First-principles data

We ran r²SCAN+D3(BJ) on Cl6CsKTe (space group #216) (+1.5% biaxial strain in the (111) plane) (remark: doubtful) and found that its conduction-band effective mass is 0.71 m_e.

We ran r²SCAN+D3(BJ) on ordered GaP0.2As0.8 (space group #160) (+2% biaxial strain in the (0001) plane) and found that its conduction-band effective mass is 0.04 m_e.

We ran GLLB-SC on ordered Sc0.25In0.5Ga0.25N (space group #156) (+2.4% biaxial strain in the (0001) plane, other dimensions held) and found that its conduction-band effective mass is 0.16 m_e.

We ran PBE+D3 on Ga5InN6 (space group #156) (+1% biaxial strain in the (0001) plane) and found that its conduction-band effective mass is 0.13 m_e.